First-principles data

Calculations on rock-salt MgO with 4 Be for Mg in 16 formula units (one quasi-random cell, (001) film at -1% biaxial strain, space group P1, pseudocubic axes a ≤ b) with r2SCAN+rVV10 (remark: not checked against measurements; includes local shifts around the defects) yield a mean polar displacement of Mg along a of 0.040 Å, a mean polar displacement of Mg along b of 0.045 Å, a mean polar displacement of Mg along c of 0.079 Å and an ionic polarization from formal charges of 51.1 μC/cm².
Calculations on MgO:Be (rock salt, 1 Be_Mg in 16 f.u.) ((001) film, +1% biaxial epitaxial strain, Cm phase, apc ≤ bpc) with DFT (LDA) (remark: not checked against measurements; includes local shifts around the defects) yield a mean polar displacement of Mg along a of 0.018 Å, a mean polar displacement of Mg along b of 0.018 Å, a mean polar displacement of Mg along c of 0.015 Å and an ionic polarization from formal charges of 11.2 μC/cm².
Calculations on MgO:Be (rock salt, 2 Be_Mg in 16 f.u.) (1 SQS cell, (001) film, biax. strain -1%, sp. gr. P1, apc ≤ bpc) with r2SCAN+rVV10 (remark: not checked against measurements; includes local shifts around the defects) yield a mean polar displacement of Mg along a of 0.023 Å, a mean polar displacement of Mg along b of 0.009 Å, a mean polar displacement of Mg along c of 0.029 Å and an ionic polarization from formal charges of 19.4 μC/cm².